First-principles data

scalar-relativistic r2SCAN predicts that an isolated pair of neutral Ru and Cs atoms (lowest electronic state found, relative to the separate atoms) (remark: not checked against measurements) has an interaction energy (1.4 Å apart) of 46.19 eV, an interaction energy (1.5 Å apart) of 29.35 eV, an interaction energy (1.6 Å apart) of 18.08 eV, an interaction energy (1.8 Å apart) of 5.986 eV, an interaction energy (2 Å apart) of 1.170 eV and an interaction energy (2.2 Å apart) of -0.374 eV.

scalar-relativistic r2SCAN gives a neutral Ne atom interacting with a neutral V atom in vacuum (lowest state found, referenced to the free atoms) (remark: not checked against measurements; r2SCAN's free V atom has a configuration that isn't the lowest in CCSD(T)) an interaction energy (2.2 Å apart) of 0.186 eV, an interaction energy (2.4 Å apart) of 0.089 eV and an interaction energy (2.6 Å apart) of 0.045 eV.

scalar-relativistic r2SCAN predicts that a neutral B atom interacting with a neutral Ba atom in vacuum (lowest state found, referenced to the free atoms) (remark: not checked against measurements) has an interaction energy (0.45 Å apart) of 816.1 eV, an interaction energy (0.5 Å apart) of 612.9 eV, an interaction energy (0.6 Å apart) of 356.5 eV, an interaction energy (0.7 Å apart) of 218.4 eV, an interaction energy (0.8 Å apart) of 141.1 eV and an interaction energy (0.9 Å apart) of 93.87 eV.

scalar-relativistic PBE0 predicts that an isolated pair of neutral B and As atoms (lowest electronic state found, relative to the separate atoms) (remark: not checked against measurements) has an interaction energy (0.1 Å apart) of 11469.4 eV, an interaction energy (0.125 Å apart) of 7941.3 eV, an interaction energy (0.15 Å apart) of 5733.9 eV, an interaction energy (0.2 Å apart) of 3257.8 eV, an interaction energy (0.25 Å apart) of 2032.9 eV and an interaction energy (0.3 Å apart) of 1369.5 eV.

scalar-relativistic CCSD(T) gives a neutral C atom interacting with a neutral Cd atom in vacuum (lowest state found, referenced to the free atoms) (remark: not checked against measurements) an interaction energy (1 Å apart) of 45.42 eV, an interaction energy (1.1 Å apart) of 29.25 eV, an interaction energy (1.2 Å apart) of 18.86 eV, an interaction energy (1.3 Å apart) of 11.96 eV, an interaction energy (1.4 Å apart) of 7.383 eV and an interaction energy (1.5 Å apart) of 4.300 eV.

scalar-relativistic ωB97M-V gives a neutral O atom interacting with a neutral Sn atom in vacuum (lowest state found, referenced to the free atoms) (remark: not checked against measurements) an interaction energy (1.1 Å apart) of 37.99 eV, an interaction energy (1.2 Å apart) of 20.29 eV, an interaction energy (1.3 Å apart) of 9.037 eV, an interaction energy (1.4 Å apart) of 2.139 eV, an interaction energy (1.5 Å apart) of -1.907 eV and an interaction energy (1.6 Å apart) of -4.118 eV.

scalar-relativistic Hartree-Fock gives a neutral Cu atom interacting with a neutral Bi atom in vacuum (lowest state found, referenced to the free atoms) (remark: not checked against measurements; lacks spin-orbit coupling, which matters here) an interaction energy (1.1 Å apart) of 129.5 eV, an interaction energy (1.2 Å apart) of 82.07 eV, an interaction energy (1.3 Å apart) of 52.77 eV, an interaction energy (1.4 Å apart) of 34.40 eV, an interaction energy (1.5 Å apart) of 22.46 eV and an interaction energy (1.6 Å apart) of 14.64 eV.

scalar-relativistic MP2 gives a neutral K atom interacting with a neutral Os atom in vacuum (lowest state found, referenced to the free atoms) (remark: not checked against measurements; lacks spin-orbit coupling, which matters here) an interaction energy (1 Å apart) of 138.7 eV, an interaction energy (1.1 Å apart) of 87.24 eV, an interaction energy (1.2 Å apart) of 55.70 eV, an interaction energy (1.3 Å apart) of 35.73 eV, an interaction energy (1.4 Å apart) of 22.88 eV and an interaction energy (1.5 Å apart) of 14.18 eV.